Calculated properties

calcium tin bromide Ca5Sn3Br (C2/m)
functional: r²SCAN
computed spin-orbit-corrected direct band-gap energy: 0.34 eV

SrPd2In3 intermetallic (C2/m)
functional: r²SCAN
average Sr Bader charge: 1.42 e
average Pd Bader charge: -0.96 e
average In Bader charge: 0.17 e

Hg3UCl6 (C2/c)
functional: r2SCAN+rVV10
maximum integrated spin magnetization within an atomic sphere: 1.09 Bohr magnetons

rubidium mercury manganese chloride Rb3HgMn2Cl9 (P-3m1)
functional: r2SCAN+U+rVV10
number of electrons in occupied 3p states per Cl atom: 5.7
band center ε_3p − E_VBM of occupied Cl states: -2.04 eV

Bi3Se2S2 (C2/m)
functional: r2SCAN+rVV10
bulk elastic modulus: 38 GPa

SrPd2In2 intermetallic (I4/mmm)
functional: r²SCAN
product of resistivity and electron mean free path along the least favourable axis: 87.7 ×10⁻¹⁶ Ω m²

lanthanum palladium germanide LaPdGe2 (Immm)
functional: r²SCAN
number of electrons in occupied 4s states per Ge atom: 1.4
barycentre of the filled part of the Ge 4s band referenced to the Fermi energy: -8.56 eV
number of electrons in occupied 4p states per Ge atom: 2.7
barycentre of the filled part of the Ge 4p band referenced to the Fermi energy: -2.87 eV

lanthanum cerium yttrium nitride La2Ce3YN6 (C2/m)
functional: r²SCAN
number of electrons in occupied 5d states per La atom: 1.5
barycentre of the filled part of the La 5d band referenced to the Fermi energy: -2.62 eV
number of electrons in occupied 4f states per La atom: 0.2
barycentre of the filled part of the La 4f band referenced to the Fermi energy: -2.41 eV
number of electrons in occupied 5d states per Ce atom: 1.6
barycentre of the filled part of the Ce 5d band referenced to the Fermi energy: -2.85 eV

Zr3RhPt2Al3 (P-62m)
functional: r²SCAN
Vzz(Zr): 3.78 ×10²¹ V/m²
asymmetry parameter η of the Zr EFG tensor: 0.54
magnitude of the Zr quadrupole coupling constant: 16.1 MHz
highest Zr NQR frequency: 4.60 MHz
Vzz(Rh): 5.72 ×10²¹ V/m²
asymmetry parameter η of the Rh EFG tensor: 0.00

nickel chromium oxide Ni3Cr10O18 (P-3)
functional: r2SCAN+U
B/G: 1.94
longitudinal speed of sound: 8.28 km s⁻¹
transverse elastic wave velocity vt: 4.58 km s⁻¹
average sound velocity: 5.10 km s⁻¹
Debye temperature (ΘD): 713 K
glass limit of κ_lat: 2.1 W m⁻¹ K⁻¹

TbAu3Al7 intermetallic (R-3c)
functional: r²SCAN
elastic constant C11: 186 GPa
elastic constant C12: 75.0 GPa
elastic constant C13: 65.7 GPa
elastic constant C33: 246 GPa
elastic constant C44: 83.5 GPa
elastic constant C14: -1.9 GPa

platinum vanadium germanide Pt2VGe (Pmma)
functional: r²SCAN
elastic constant C44: 57.2 GPa
elastic constant C55: 88.9 GPa
elastic constant C66: 66.5 GPa

lithium manganese sulfide Li2MnS2 (Ibam)
functional: r²SCAN
density-of-states mass of conduction electrons: 5.3 m0
Nc at 300 K: 3.1e+20 per cm³
energy separation to the next conduction band of the same spin: 0.06 eV
hole effective mass: 2.9 m0
density of states effective mass of holes: 5.5 m0
valence band effective density of states Nv at 300 K: 3.2e+20 per cm³

UMn4P2 (P42/mnm)
functional: r²SCAN
total magnetic moment per atom: 0.0 μB/atom

Sn4TeSe2S (P2/m)
functional: r2SCAN+rVV10
bulk elastic modulus: 54 GPa

Zr2Zn intermetallic (I4/mmm)
functional: r²SCAN
magnitude of the Zn quadrupole coupling constant: 3.39 MHz
highest Zn NQR frequency: 1.02 MHz